Task: estimate the PBE0-D3(BJ)//ωB97X-D3(BJ) result for the gas-phase dissociation SiMe3(vinyl) → SiMe3 + C2H3 (remark: not checked against measurements).
Answer: 0 K bond dissociation energy 4.12 eV

Q: What does RPBE give for the Ir adatom on IrSi(011) (MnP-type, Si-terminated) (most stable termination, unreconstructed) (remark: the same calculation in r2SCAN missed its lab check on pure metals' adatoms; the perfect crystal would probably distort at 0 K; the crystal distorts easily, so it may depend on the cell)?
A: The migration energy Em for motion across [100] is 1.30 eV.